DFT results

1. TlZr4Te5 in P-6m2: r²SCAN weighted surface energy of the Wulff shape 0.39 J m-2, Wulff area fraction of the main facet family 66 %, Wulff shape flatness 3.92, elongation of the equilibrium morphology 1, particle sphericity from the Wulff construction 0.68, formation energy at a particle size of 5 nm -0.826 eV per atom
2. Ti7F27 in P1: r²SCAN+U+rVV10 formation energy -3.55 eV per atom
3. TiW2Au in P4/nmm: r²SCAN crystal density 15.46 g/cm^3, energy relative to competing phases 42 meV per atom, cohesive energy Ec 6.21 eV per atom, density of states at the Fermi level 0.50 per eV per atom
4. AgCo3O6 in Cmcm, (001) face: r²SCAN workfunction 4.62 eV
5. LuCoP in Pnma: r²SCAN cell volume per atom 14.9 A^3/atom
6. NaBiNiWO6 in P21: HSE calculated Eg^dir 3.85 eV, crystal density 8.04 g/cm^3, energy relative to competing phases 42 meV per atom
7. LiBa8Al12AsO24 in P-43m: r²SCANh magnetic moment per atom 0.00 μB per atom
8. Ba2SrAgAsTe2 in P63/mmc: r²SCAN+rVV10 crystal density 5.55 g/cm^3, energy relative to competing phases 24 meV per atom, cohesive energy Ec 4.10 eV per atom